DFT results

formula  symmetry  case  theory  remark  result
dissociation of adsorbed AlH$_2$(CH$_3$CH(CH$_3$)O) into adsorbed AlH(CH$_3$CH(CH$_3$)O) and an adsorbed H atom on the Al-terminated (110) surface of Al$_3$Ti  -  -  rev-vdW-DF2  -  breaking Al-H bond distance at the TS 3.02 Å; magnitude of the imaginary frequency at the transition state in the rigid-slab approximation 449 cm-1; transition-state net Bader charge of the adsorbate -1.25 e; ΔZPE‡ (forward) -0.07 eV
H–Ge(100)(2×1) with one Ge–H bond per dimer atom  -  band of the antisymmetric C-H stretch of CH2 bonded to C and N (2 modes per cell) at the reacting site after the step Ge-H* + Hf(NEtMe)4 → Ge-Hf(NEtMe)3* + HNEtMe, 1.3 nm² cell  DFT (PBEsol)  not checked against measurements; the product may have lower forms; rough, from few k-points  in-plane IR intensity per cell (x + y) 120 km/mol
the reaction CH2CHCCH* → CHCHCCH* + H* on Rh(211)  -  -  r2SCAN+rVV10//rev-vdW-DF2  the same calculation in rev-vdW-DF2 missed its lab check; the slab's lower magnetic state isn't used  forward barrier E$_a$,fwd, referenced to the adsorbed reactant 0.59 eV; transition-state energy relative to the gas-phase reactant -3.82 eV
gaseous MnI(CO)4  -  name: tetracarbonyliodomanganese  ωB97M-V//ωB97X-D3(BJ)  not checked against measurements; far from the other functionals; a ground state's spin is unsure  adiabatic ionisation potential (AIP) 7.39 eV
gas-phase formation of RhCl(CO)$_2$ and CH$_3$CHCH$_2$ from Rh(CH$_2$CHCH$_2$)(CO)$_2$ and HCl by protonolysis  -  -  transition-state theory with Eckart tunneling on CCSD(T)//ωB97X-D3(BJ)  the same calculation in ωB97M-V missed its lab check on rates; a lower saddle may exist; its basis overbinds saddles with such heavy atoms, so the barrier is probably too low  log10 k at 100 °C (high-pressure limit, k in cm³ molecule⁻¹ s⁻¹) -23.3; log10 k at 200 °C (high-pressure limit, k in cm³ molecule⁻¹ s⁻¹) -21.3; log10 k at 300 °C (high-pressure limit, k in cm³ molecule⁻¹ s⁻¹) -19.9; log10 k at 400 °C (high-pressure limit, k in cm³ molecule⁻¹ s⁻¹) -18.9
post-reaction complex of the ligand exchange RuCl2(CO)3 + AlH3 → RuHCl(CO)3 + AlH2Cl in the gas phase  -  spin-zero state  PW6B95-D3(BJ)//ωB97X-D3(BJ)  not checked against measurements  relative enthalpy at 298 K (vs. separated reactants) -355.4 kJ/mol
amorphous In-Ga-Zn oxide (In:Ga:Zn = 5:1:6)  -  In atom (bonded to 5 O at 2.09 to 2.20 Å), defect-free, quenched sample 1  HSE06 on r2SCAN geometries  such values missed their lab check, which had only other elements; a learned potential made the glass  QCC C_Q for In-115 389 MHz
beta-Ga2O3  C2/m  P on O's site, threefold (two tetrahedral Ga neighbors) O site, charge -1, P relaxed off the site, no free-carrier scattering, averaged over directions  r2SCAN + T-matrix and Boltzmann transport  this method missed its lab check on dopants that give free carriers; the defect's scattering is probably a little low  κ$_L$ at 300 K with 1 × 10¹⁷ defects/cm³ 18.7 W/m·K; lattice thermal conductivity at 300 K for a defect concentration of 1 × 10¹⁸ cm⁻³ 18.7 W/m·K; phonon contribution to the thermal conductivity at 300 K with 1 × 10¹⁹ defects per cm³ 18.0 W/m·K; lattice heat conductivity for 1 × 10²⁰ defects per cubic centimetre at 300 K 14.3 W/m·K; phononic thermal conductivity at 300 K with 1 × 10²¹ defects per cubic centimetre 7.42 W/m·K